Calculated properties

hydroxylated monoclinic ZrO2(-111), with 4.5 bridging OH per nm², reaction [C6H6N]* + Hf(NMe2)4 → NMe2* + [C6H6N]Hf(NMe2)3* (Hf(NMe2)4 = tetrakis(dimethylamido)hafnium) at a full inhibitor layer of aniline (bound by aniline + OH* → C6H6N* + H2O; 2.3 per nm²), 1.33 nm² cell by r2SCAN+rVV10 (remark: not checked against measurements; in the adsorbed product the ligand only bridges to the surface) → energy change of reaction from isolated reactants to adsorbed products -0.77 eV
amorphous-phase AlN, reaction Al-N + H2O → Al-OH + H-N of one molecule with one Al-N bond, for one 1.83 Å Al–N linkage taken as typical, its attacked Al having 4 bonds to N and its outgoing N bridging 4 Al at 104°, 108° and 114° to the linkage by PBE0-D3(BJ) on r2SCAN+rVV10 geometries (remark: the same calculation in r2SCAN+rVV10 missed its lab check on reaction energies; a learned potential made the glass; other bonds change too; the search is unsure in glasses with a metal; the molecule falls apart with no barrier; the attacked bond doesn't fully break) → ΔE_rxn (vs. free molecule + empty glass, negative = favourable) 1.84 eV
amorphous Al2O3 surface bearing 7.2 OH groups per nm², reaction OH* + HCOOH → O2CH* + H2O, surface cell area 1.11 nm² by HSE06-D3(BJ)//r2SCAN+rVV10 (remark: not checked against measurements; one patch of a glass that a learned potential made; the slab has a lower form) → energy change of reaction from isolated reactants to adsorbed products -1.18 eV
clean W(110), reaction HfCl4 → HfCl3* + Cl* at a full inhibitor layer of 1,2,4-triazole (bound by triazole → C2H3N3*; 2.7 per nm²), less one molecule per cell,, surface cell area 1.48 nm² by optB88-vdW//r2SCAN+rVV10 (remark: not checked against measurements) → energy change of reaction from isolated reactants to adsorbed products -2.87 eV